According to PBEsol ΔSCF on r²SCAN+rVV10 geometries, a surface Ti atom (bonded to 5 N, and to Ga of the adsorbate; 0.1 Å below the adsorbate-free surface's top heavy atom) beside the adsorbed product of the step GaEt3 → GaEt2* + Et* on pristine TiN (100) facet (coverage 0.86 per nm²) (remark: its lab check passed, but had no case like this; its calibration, in a metal, may not carry over; the product may have lower forms) has a Ti 2p3/2 core-level binding energy relative to E_F (calibrated against one experimental peak) of 454.58 eV.